Calculated properties

the gas-phase dissociative electron attachment e⁻ + PMe2(iPr) → PMe2 + iPr⁻ was studied in PBE0-D3(BJ)//ωB97X-D3(BJ) (remark: not checked against measurements), where its thermochemical threshold energy at 0 K equals 3.15 eV.
Within r2SCAN-D4//ωB97X-D3(BJ), the gas-phase ion-pair formation e⁻ + LaCl2(NEtMe) → LaCl(NEtMe)⁺ + Cl⁻ + e⁻ (remark: not checked against measurements) is found to have a thermochemical threshold energy at 0 K of 6.87 eV.
the YO + Cl⁺ + 2e⁻ channel in the electron ionization of gas-phase YOCl was studied in ωB97M-V//ωB97X-D3(BJ) (remark: not checked against measurements), where its thermochemical threshold energy at 0 K equals 17.77 eV.
Within r2SCAN-D4//ωB97X-D3(BJ), the gas-phase dissociative electron attachment e⁻ + Ru(allyl)Br(CO)2 → RuBr(CO)2⁻ + allyl (remark: not checked against measurements) is found to have a thermochemical threshold energy at 0 K of -0.53 eV.
Within B2GP-PLYP-D3(BJ)//ωB97X-D3(BJ), the gas-phase dissociative electron attachment e⁻ + furan → C4H3O (SMILES [c]1ccoc1) + H⁻ (remark: not checked against measurements) is found to have a thermochemical threshold energy at 0 K of 4.58 eV.
Within ωB97M-V//ωB97X-D3(BJ), the gas-phase dissociative ionization e⁻ + Mo(NtBu)(NMe2)2 → Mo(NMe2)2⁺ + NtBu + 2 e⁻ (remark: not checked against measurements; a ground state's spin is unsure) is found to have a thermochemical threshold energy at 0 K of 10.45 eV.
Within ωB97M-V//ωB97X-D3(BJ), the gas-phase dissociative electron attachment e⁻ + V(NMe2)2 → V(NMe2)⁻ + NMe2 (remark: not checked against measurements) is found to have a thermochemical threshold energy at 0 K of 2.51 eV.
the gas-phase ion-pair formation e⁻ + HOCO → C(OH)⁺ + O⁻ + e⁻ (parent molecule: hydroxyformyl radical) was studied in PBE0-D3(BJ)//ωB97X-D3(BJ) (remark: not checked against measurements), where its thermochemical threshold energy at 0 K equals 13.49 eV.
the gas-phase dissociative electron attachment e⁻ + SiMeBr3 → SiBr3 + CH3⁻ was studied in B2GP-PLYP-D3(BJ)//ωB97X-D3(BJ) (remark: not checked against measurements), where its thermochemical threshold energy at 0 K equals 3.80 eV.
Within ωB97M-V//ωB97X-D3(BJ), the neutral H loss channel in DEA to gaseous CH2FCHF2 leaving CHF2CHF⁻ as a loosely bound complex (parent molecule: 1,1,2-trifluoroethane) (remark: not checked against measurements) is found to have a thermochemical threshold energy at 0 K of 2.40 eV.
the BHBr + H⁺ + 2e⁻ channel in the electron ionization of gas-phase BH2Br was studied in CCSD(T)//ωB97X-D3(BJ) (remark: not checked against measurements), where its thermochemical threshold energy at 0 K equals 18.03 eV.
Within r2SCAN-D4//ωB97X-D3(BJ), the gas-phase DEA reaction TaFCl3 + e⁻ → TaFCl2⁻ + Cl (remark: not checked against measurements) is found to have a thermochemical threshold energy at 0 K of 3.33 eV.